{"compound": "tetragonal K2ZrI4Br2", "space_group": "I4/m, no. 87", "method": "SevenNet-0 (machine-learned potential)", "remark": "without LO-TO splitting", "highest-frequency Γ mode without LO–TO splitting [cm^-1]": 191}
{"compound": "orthorhombic RhSbS", "space_group": "Pmn2_1, no. 31", "system": "-0.75% uniaxial strain along [100]", "method": "r²SCAN", "strain energy Es [meV per atom]": 0.508, "applied uniaxial stress (σ > 0 for tension) [GPa]": -1.035}
{"compound": "monoclinic Si3C4", "space_group": "C2/m, no. 12", "system": "+1.5% shear strain between [100] and [010]", "method": "GFN1-xTB (tight binding)", "electron band mass [m0]": 0.64}
{"compound": "rhombohedral TaW2C2", "space_group": "R-3m, no. 166", "method": "r²SCAN", "formation energy from the elements [eV/atom]": -0.26}
{"compound": "Sc4AuNi2Zn", "space_group": "R-3m", "method": "SevenNet-0 (machine-learned potential)", "average volume per atom [Å³ per atom]": 17.5}
{"compound": "triclinic KPH", "space_group": "P1, no. 1", "system": "+3% uniaxial strain along [100]", "method": "HSE06", "electron band mass [m0]": 0.50}
{"compound": "tetragonal Zr2MnIr2CuAl2", "space_group": "P-4m2, no. 115", "method": "HSE03", "average DOS within approximately ±0.2 eV of the Fermi level [states/eV per atom]": 0.274}
{"compound": "orthorhombic MgLa2Co2", "space_group": "Cmmm, no. 65", "system": "-1.2% uniaxial strain along [001]", "method": "r²SCAN", "average DOS within approximately ±0.2 eV of the Fermi level [states/eV per atom]": 0.753, "spin polarisation in the vicinity of the Fermi level [%]": -21.51, "maximum local spin moment [μB]": 1.347}
{"compound": "VGaF3", "space_group": "Pm-3m", "system": "+2% biaxial strain in the (001) plane", "method": "r²SCAN+rVV10", "maximum local spin moment [μB]": 2.357, "strain energy Es [meV per atom]": 6.505, "direction-averaged in-plane stress σip (positive for tension) [GPa]": 3.619}
{"compound": "hexagonal MoReTe4", "space_group": "P-6m2, no. 187", "method": "vdW-DF-cx", "net magnetization [μB per atom]": 0.07}
{"compound": "tetragonal Cu2NiSn", "space_group": "P4/mmm, no. 123", "system": "-4.5% uniaxial strain along [110], other dimensions held", "method": "PBEsol", "remark": "without LO-TO splitting", "highest-frequency Γ mode without LO–TO splitting [cm^-1]": 280}
{"compound": "Li2HfZr3N6", "space_group": "Cm", "method": "LDA", "calculated lowest direct bandgap [eV]": 1.843}